* clean ruthenium (0001) surface, bis(2,4-dimethylpentadienyl)ruthenium adsorbed on a full inhibitor layer of acetylacetone (enol) (bound by Hacac → C5H7O2* + ½ H2; 2.5 per nm²), less one molecule per cell,, lateral cell area: 1.57 nm²: r2SCAN+rVV10 shortest adsorbate–surface H–Ru distance (H of the adsorbate, Ru of the surface) 2.58 angstrom, precursor Ru height above the top non-hydrogen atom of the undisturbed layer 2.3 angstrom, total Bader charge of the adsorbed molecule -0.01 e